junction between In0.375Al0.625P0.625Sb0.375 and In0.8125Ga0.1875As0.8125P0.1875 (substrate: InP(001)) by HSE06 + SOC => electron barrier from the first layer into the second -0.846 eV, hole barrier from the first layer into the second -0.103 eV, calculated first layer's gap 1.561 eV, calculated second layer's gap 0.612 eV
junction between HgZnS (50% Hg) and HgMgS (25% Hg) (substrate: ZnSe(001)) by HSE06 + SOC => electron barrier from the first layer into the second 0.702 eV, hole barrier from the first layer into the second 0.598 eV, calculated first layer's gap 1.580 eV, calculated second layer's gap 2.879 eV
Hg0.5625Cd0.4375Te/CdSe0.0625Te0.9375 on CdTe(001) by HSE06 + SOC => electron barrier from the first layer into the second 0.592 eV, hole barrier from the first layer into the second 0.291 eV, calculated first layer's gap 0.315 eV, calculated second layer's gap 1.199 eV
Si0.03125Ge0.96875/Si on Si(001) by HSE06 + SOC => electron barrier from the first layer into the second -0.375 eV, hole barrier from the first layer into the second 1.016 eV, calculated first layer's gap 0.483 eV, calculated second layer's gap 1.123 eV
junction between SiGe (71.875% Ge) and SiGe (21.875% Ge) (substrate: Si0.5Ge0.5(001)) by HSE06 + SOC => electron barrier from the first layer into the second -0.392 eV, hole barrier from the first layer into the second 0.392 eV, calculated first layer's gap 0.870 eV, calculated second layer's gap 0.870 eV
junction between HgCdS (18.75% Hg) and cadmium sulfide (substrate: InP(001)) by HSE06 + SOC => electron barrier from the first layer into the second 0.247 eV, hole barrier from the first layer into the second 0.118 eV, calculated first layer's gap 1.727 eV, calculated second layer's gap 2.092 eV
junction between GaAsP (93.75% P) and In0.3125Al0.5625Ga0.125P (substrate: AlP(001)) by HSE06 + SOC => electron barrier from the first layer into the second -0.339 eV, hole barrier from the first layer into the second 0.230 eV, calculated first layer's gap 2.148 eV, calculated second layer's gap 2.039 eV
In0.375Al0.625As/In0.875Al0.125As0.625P0.375 on InP(110) by HSE06 + SOC => electron barrier from the first layer into the second -0.431 eV, hole barrier from the first layer into the second -0.146 eV, calculated first layer's gap 1.559 eV, calculated second layer's gap 0.981 eV
junction between β-Al0.75In0.5Ga0.75O3 and β-Al1.25In0.5Ga0.25O3 (substrate: β-Al0.75In0.5Ga0.75O3(−201)) by a dielectric-dependent hybrid + SOC => electron barrier from the first layer into the second 0.382 eV, calculated first layer's gap 4.957 eV, calculated second layer's gap 5.556 eV
junction between InAsP (87.5% P) and indium phosphide (substrate: GaAs0.5Sb0.5(001)) by HSE06 + SOC => electron barrier from the first layer into the second 0.056 eV, hole barrier from the first layer into the second 0.096 eV, calculated first layer's gap 1.235 eV, calculated second layer's gap 1.387 eV
junction between PbHf0.25Sn0.75O3 and BaTi0.25Ge0.75O3 (substrate: GdScO3(001)) by a dielectric-dependent hybrid + SOC (remark: this method failed a lab check: barrier for electrons) => electron barrier from the first layer into the second -0.656 eV
junction between aluminum arsenide and GaAsP (12.5% P) (substrate: GaAs(001)) by HSE06 + SOC => electron barrier from the first layer into the second -0.017 eV, hole barrier from the first layer into the second -0.554 eV, calculated first layer's gap 1.971 eV, calculated second layer's gap 1.401 eV
In0.625Ga0.375As0.0625P0.9375/In0.4375Ga0.5625P on GaAs(001) by HSE06 + SOC => electron barrier from the first layer into the second 0.194 eV, hole barrier from the first layer into the second 0.091 eV, calculated first layer's gap 1.670 eV, calculated second layer's gap 1.955 eV
junction between InGaN (12.5% In) and In0.0625Al0.1875Ga0.75N (substrate: In0.125Ga0.875N(0001)) by HSE06 + SOC => electron barrier from the first layer into the second 0.346 eV, calculated first layer's gap 2.689 eV, calculated second layer's gap 3.217 eV
junction between PbZr0.75Hf0.25O3 and lanthanum indate (substrate: LaInO3(001)) by a dielectric-dependent hybrid + SOC (remark: this method failed a lab check: barrier for electrons) => electron barrier from the first layer into the second 0.597 eV
junction between In0.0625Al0.1875Ga0.75P and gallium phosphide (substrate: Al0.8125Ga0.1875P(110)) by HSE06 + SOC => electron barrier from the first layer into the second 0.082 eV, hole barrier from the first layer into the second -0.091 eV, calculated first layer's gap 2.214 eV, calculated second layer's gap 2.205 eV